Calculated properties

amorphous HfO2 substrate with 6.7 OH sites per square nanometer bearing the surface-bound WCl4 and Cl fragments of a dissociated WCl5 molecule, H2 adsorbed, A = 1.19 nm², P = 10 Pa; transition-state theory on rev-vdW-DF2//r²SCAN+rVV10 (remark: not checked against measurements; one patch of a glass that a learned potential made); log10 θ_mol,eq (fractional, non-reactive) at 250 °C: -8.5